formula, symmetry, case, theory, result
vacancy-ordered double perovskite SnRb2Br6, -, "(111)-oriented surface, 18.4 Å slab", DFT (PBEsol), E_vac − E_CBM 5.02 eV
monoclinic Si3GeO8, C2, "Al dopant on a Si site (site 1 of 2), 1-in-12 replacement", DFT (PBEsol), total spin magnetic moment of the cell 1 Bohr magnetons; maximum local spin moment 0.144 Bohr magnetons